Formula & Space group & Case & Functional & Remark & Substitution energy [eV] \\
\hline
rock-salt ZrC & - & tungsten-for-zirconium substitution, on 1 of 16 sublattice sites & DFT (PBEsol) & - & 1.58 \\
K2SbNbO6 & Pmm2 & Sr substituting for K, 1 in 8 & DFT (PBEsol) & - & -3.05 \\
TaMoS2Se2 & P-6m2 & Nb substituting for Ta, 1 in 4 & PBE+D3(BJ) & - & -0.02 \\
monoclinic Al1 Cu1 Se4 Si1 & C2 & magnesium-for-copper substitution, on 1 of 6 sublattice sites & AM05 & doubtful: it includes the strain energy of another functional's geometry & -1.78 \\
orthorhombic Al2 As1 In5 P6 & Imm2 & mercury-for-aluminum substitution (next to 4 P), on 1 of 4 sublattice sites & SevenNet-l3i5 (machine-learned potential) & - & 1.66 \\
SnSSe & P3m1 & Te substituting for Se (site 2 of 3), 1 in 12 & PET-OMat-S+D3(BJ) (machine-learned potential) & - & 0.60 \\
trigonal C1 Ge2 Si1 & P3m1 & manganese-for-silicon substitution (next to 4 C), on 1 of 8 sublattice sites & DFT (PBEsol) & - & 0.63 \\
Ge3Si & P3m1 & Al substituting for Si, 1 in 9 & PET-OMat-S (machine-learned potential) & - & 0.13 \\
TiNbInC & P-6m2 & N substituting for C, 1 in 8 & DFT (PBE) & - & -1.09 \\
monoclinic Hf1 O8 Sn3 & P2/m & gallium-for-tin substitution (site 2 of 2), on 1 of 6 sublattice sites & DFT-LDA & doubtful: it includes the strain energy of another functional's geometry & 1.38 \\
trigonal Al2 C2 Ti1 V3 & P3m1 & gallium-for-aluminum substitution (next to 6 Al and 6 V), on 1 of 8 sublattice sites & DFT (PBEsol) & - & -0.09 \\
trigonal Al1 As2 In2 Sb1 & P3m1 & germanium-for-aluminum substitution, on 1 of 4 sublattice sites & r2SCAN meta-GGA & - & 1.48 \\